Simulation summary

| Formula | Space group | Case | Functional | Computed E_LUMO − E_HOMO [eV] |
|---|---|---|---|---|
| In5P2As2Sb | Cm | Sn_In (next to 2 As and 2 P), sublattice concentration 1/15 | SG4 | 0.000 |